According to PET-OMat-S (machine-learned potential), Y2Sc2GaN5 (R3m) has a ΔH_f of -1.4 eV per atom.
According to rev-vdW-DF2, MnPS3 (C2/m) (+1.5% uniaxial strain along [010]) has a cell volume per atom of 20 A^3/atom.